monoclinic KO3Cl(010) surface, 5.6 Å film
functional: r2SCAN meta-GGA
electron affinity: 0.99 eV

WSeTe, sheet
functional: rSCAN
remark: doubtful
electron affinity: 4.17 eV